| Compound | System | Functional | Remark | Result |
|---|---|---|---|---|
| electron-induced dipolar dissociation of gaseous NiCl2(AsH3) into Cl⁻ and NiCl(AsH3)⁺ | - | r2SCAN-D4//ωB97X-D3(BJ) | not checked against measurements; an electronic state is unsure | thermochemical threshold energy at 0 K 7.72 eV |
| amorphous SiO2 with an amorphous Al2O3 overlayer | O atom (bonded to 3 Al at 1.77 to 1.88 Å; 2.3 Å from the defect's centre; 3.7 Å into the amorphous Al2O3 from the interface) at interstitial H (charge -1; 2.2 Å into the amorphous Al2O3 from the interface) in a stack | PBEsol ΔSCF on HSE06 geometries | atoms' shifts narrowly missed their lab check; one small model of the interface; includes a wider rearrangement of the stack | core-level O 1s binding-energy shift (relative to the same atom without the defect) 0.45 eV; initial-state part of the O 1s shift (relative to the same atom without the defect) 0.34 eV; final-state (screening) part of the O 1s shift (relative to the same atom without the defect) 0.11 eV |
| Co(NO)(ads) on CoAl(110) with Al/Co termination | - | optB88-vdW//rev-vdW-DF2 | the same calculation in rev-vdW-DF2 missed its lab check | formation energy (against Co(s), NH3(g), H2O(g) and H2(g)) 2.43 eV |
| an isolated pair of neutral Rb and Pt atoms | lowest electronic state found, relative to the separate atoms | scalar-relativistic CCSD(T) | not checked against measurements | interaction energy (0.5 Å apart) 3378.4 eV; interaction energy (0.6 Å apart) 1797.3 eV; interaction energy (0.7 Å apart) 1038.5 eV; interaction energy (0.8 Å apart) 627.1 eV; interaction energy (0.9 Å apart) 383.3 eV; interaction energy (1 Å apart) 236.1 eV |